With vdW-DF-C09, we obtain for SrPb2Bi (No. 123) (-1.6% (110) biaxial strain) a calculated bandgap of 0.00 eV.

Calculations on Ba2CuNiO4 (No. 12) (-1% (001) biaxial strain) with SCAN0 yield a calculated bandgap of 4.08 eV.